compound  symmetry  functional  result
CuTaO3  R-3  r2SCAN  valence-band hole effective mass within the ab plane 7.9 m_e; c-axis hole effective mass 20 m_e
ordered K2.5Na0.5P  P6_3/mmc  r2SCAN+rVV10  valence-band hole effective mass within the ab plane 5.9 m_e; c-axis hole effective mass 4.5 m_e
RaMg2RuH8  P4_2/mmc  r2SCAN  valence-band hole effective mass within the ab plane 7.3 m_e; c-axis hole effective mass 3.2 m_e
CaV2O4  P1  r2SCAN+U  mh* along [1−10] 2.8 m_e
SrSiS3  C2/m  r2SCAN  effective mass of holes at an angle of 29° to [101] 1.2 m_e; hole mass along the b-axis 1.5 m_e; effective mass of holes at an angle of 15° to [10−1] 1.8 m_e
BaCa(SO4)2  P-3m1  r2SCAN  valence-band hole effective mass within the ab plane 1.9 m_e
LiSr2LaTe4  P2/m  r2SCAN+rVV10  effective mass of holes at an angle of 15° to [101] 0.54 m_e; effective mass of holes at an angle of 15° to [10−1] 1.1 m_e; hole mass along the b-axis 1.5 m_e
RbTl2PbBr5  Immm  r2SCAN+rVV10  hole mass along the a-axis 0.24 m_e; c-axis hole effective mass 0.60 m_e; hole mass along the b-axis 2.3 m_e
EuSn2I6  R-3m  r2SCAN+rVV10  valence-band hole effective mass within the ab plane 10 m_e
SnTa(PO4)3  R3c  r2SCAN  valence-band hole effective mass within the ab plane 4.4 m_e; c-axis hole effective mass 7.2 m_e
K4LaPu3O12  I4/mmm  r2SCAN  valence-band hole effective mass within the ab plane 8.8 m_e; c-axis hole effective mass 1.9 m_e
Sr2UZrO6  P2_1/c  r2SCAN+U  effective hole mass along a direction 9° from the a axis 14 m_e; hole mass along the b-axis 15 m_e; effective hole mass along a direction tilted 9° from the normal to the a–b plane 28 m_e